crystal	symmetry	system	method	remark	result
non-crystalline In–Ga–Zn oxide with [In]:[Ga]:[Zn] = 2:1:3	-	O atom (of a hydroxyl; neighbours Zn at 2.00 Å (which has 4 O), In at 2.14 Å (5 O), In at 2.15 Å (5 O); H at 0.980 Å; 0.98 Å from the defect) at an O vacancy with two H 3.6 and 3.9 Å away (charge +2; as one H on metal and a hydroxyl; the missing O was bonded to 1 In and 3 Zn; the metals nearest to the vacant site are Zn at 1.7 Å, Zn at 2.2 Å, Zn at 2.2 Å, In at 2.5 Å and Zn at 3.0 Å)	LAK ΔSCF on r2SCAN geometries	a learned potential made the glass; without the cell's charged background, about 0.2 eV higher per unit of positive charge	core-level O 1s binding-energy shift (relative to its element's mean in the defect-free film) 2.11 eV
α-cristobalite SiO2(101) slab bearing 4.9 single silanols (≡Si-OH) per square nanometer of surface	-	gain peak (mostly the O-H stretch of hydrogen-bonded OH bonded to Ge) in the infrared difference spectrum (after less before, reacting groups only, field normal to the surface, 20 cm-1 line width) of the step Ge-O-H* + Hf(NMe2)4 → Ge-O-Hf(NMe2)3* + HNMe2 (earlier: GeCl4 binds at O-H and loses Cl as HCl, then H2O replaces the grafted group's Cl with OH, releasing HCl (three times)), cell area 1.6 nm²	r2SCAN+rVV10	such values missed their lab check in r2SCAN+rVV10; the product may have lower forms	harmonic wavenumber 3407 cm-1
amorphous ternary oxide containing indium and gallium in a mole ratio of 1 to 5	-	O atom (bonded to 1 In and 3 Ga; 3.08 Å from the defect) at interstitial H (charge +1; as a hydroxyl; nearest metals Ga at 2.5 Å, In at 2.6 Å, Ga at 2.6 Å, Ga at 2.7 Å and In at 2.8 Å)	LAK on r2SCAN geometries	such values missed their lab check; a learned potential made the glass	quadrupole coupling C_Q of ¹⁷O 2.93 MHz
alpha-quartz GeO2	P3121	Al on Ge's site next to Y on Ge's site, charge 0, atom: Y with 7 O at 2.05 to 2.64 Å, part of the defect	r2SCAN	-	Bader charge of Y (ground state) 2.26 e
amorphous ternary oxide containing gallium and zinc in a mole ratio of 5 to 1	-	O atom (bonded to 2 Ga and 1 Zn; 3.13 Å from the defect) at an O vacancy (charge +2; the missing O was bonded to 3 Ga and 1 Zn; nearest metals Zn at 2.3 Å, Ga at 2.4 Å, Ga at 2.5 Å, Ga at 2.6 Å and Ga at 3.2 Å)	r2SCAN	such values missed their lab check; a learned potential made the glass; includes a lasting rearrangement of the glass	quadrupole coupling C_Q of ¹⁷O 5.74 MHz; field-gradient asymmetry η 0.62
vacuum-separated ZrO2 (100) slab containing 6 cation planes and constructed from the non-centrosymmetric orthorhombic structure (space group Pca2_1)	-	c as the polar axis, adsorbate-free 1×2 supercell of area 51 Å² containing 2 In_Zr and 1 V_O, dopants in the second cation layer from the surface	one-shot HSE06 on r2SCAN+rVV10 orbitals and geometries	not checked against measurements	solution energy (taking up bixbyite In2O3 and giving off monoclinic ZrO2) 0.664 eV per In
gaseous singlet Ir(OOH)(cod)	-	cod: 1,5-cyclooctadiene	ωB97X-D3(BJ)	a species has a lower, rearranged form; a species is a high-lying singlet, not what would really form	dipole moment 2.40 D
InSb	F-43m	cleavage on the (111) plane, cut between atomic planes 2.84 Å apart, with In outermost on one side and Sb on the other	r2SCAN	-	largest atomic magnetic moment (at a rigid opening of 1.9 Å) 0.12 μB; largest atomic magnetic moment (at a rigid opening of 2.6 Å) 0.17 μB; largest atomic magnetic moment (at a rigid opening of 3.6 Å) 0.18 μB
reaction Ru(chd)(CO)3* → Ru(cyclo[CH2CHCHCHCHCH])(CO)3* + H* on Al-terminated RuAl(100) precovered with 14.9 Al per nm²	-	1.61 nm² cell, chd: 1,3-cyclohexadiene	r2SCAN+rVV10//rev-vdW-DF2	the same calculation in rev-vdW-DF2 missed its lab check on clean surfaces' barriers; the layer is metastable	energy of the transition state relative to the gas-phase reactant 0.49 eV
decomposition of SiH2I2* into SiHI2* and H* over Si-terminated C54 TiSi2(111) with CH3CH(CH3)O preadsorbed at 4.4 × 10¹⁴ cm⁻²	-	surface cell area 1.36 nm²	RPBE//rev-vdW-DF2	the layer has a lower arrangement that the search missed; the surface itself rearranges; counts from the reactant's rearranged layer; the top may be too high, as its layer is in a higher form than the reactant's; the search may have missed a lower arrangement of the layer	energy of the transition state relative to the gas-phase reactant 3.75 eV
the gas-phase ligand exchange SiHCl(CH3)2 + BH3 → SiH2ClCH3 + BH2CH3	-	-	PBE0-D3(BJ)//ωB97X-D3(BJ)	not checked against measurements	reaction enthalpy at 298 K -6.1 kJ/mol
the gas-phase ligand exchange WBr5 + TiCl4 → WBr4Cl + TiBrCl3	-	-	r2SCAN-D4//ωB97X-D3(BJ)	not checked against measurements; strong spin-orbit coupling is left out	transition-state enthalpy at 298 K (relative to the separated reactants, doublet path, step 2 of 2) -8.7 kJ/mol
isolated neutral La–Re atom pair	-	lowest electronic state found, relative to the separated-atom limit	scalar-relativistic r2SCAN	not checked against measurements	interaction energy (0.4 Å apart) 8846.8 eV; interaction energy (0.45 Å apart) 6135.5 eV; interaction energy (0.5 Å apart) 4406.8 eV; interaction energy (0.6 Å apart) 2419.3 eV; interaction energy (0.7 Å apart) 1382.9 eV; interaction energy (0.8 Å apart) 818.5 eV
oxygen vacancy in amorphous In–Sn–Zn–O (In:Sn:Zn = 4:1:1)	-	avg. over sites	HSE06 (relaxed in HSE06) + transition-state theory with r2SCAN prefactors	a learned potential made the glass; not checked against measurements; leaves out hops that are too fast for the theory, which lowers the mean	log10 of the lowest-barrier hop's rate per second (charge +2, the vacancy moves, at 100 °C) 3.7; log10 of the lowest-barrier hop's rate per second (charge +2, the vacancy moves, at 250 °C) 6.4; log10 of the lowest-barrier hop's rate per second (charge +2, the vacancy moves, at 400 °C) 7.9
gaseous N2H2	-	name: diazene	G0W0@ωB97X-D3(BJ)//ωB97X-D3(BJ)	-	binding energy of occupied level 1 (counted from the highest, with levels of like energy grouped) 10.3 eV; binding energy of occupied level 2 (counted from the highest, with levels of like energy grouped) 14.5 eV; binding energy of occupied level 3 (counted from the highest, with levels of like energy grouped) 15.9 eV; binding energy of occupied level 4 (counted from the highest, with levels of like energy grouped) 17.4 eV
H-terminated Si(100)-(2×1) (one H per dimer atom)	-	band of the antisymmetric stretch of H bonded to two B (the lower in wavenumber of 2 such; one mode per cell) at the reacting site after the step Si-H* + B2H6 → Si-B2H5* + H2, cell area 1.2 nm²	r2SCAN+rVV10	not checked against measurements; the product may have lower forms	infrared intensity (per cell, field normal to the surface) 43 km/mol